Calculated properties

[DFT (r2SCAN)] InGaZnO4 (amorphous, low density, 4.75 g/cm³), 10 O atoms (those within 4 Å of the defect) at interstitial H (charge -1; as H on metal; nearest metals In at 1.7 Å, In at 3.0 Å, Ga at 3.2 Å, In at 3.3 Å and Zn at 3.6 Å) (remark: not checked against measurements; a learned potential made the glass; usually not the lowest form at this charge; without the cell's charged background, about 0.2 eV higher per unit of positive charge): mean initial-state chemical shift in O 1s binding energy with respect to the same sites in the defect-free host = -0.18 eV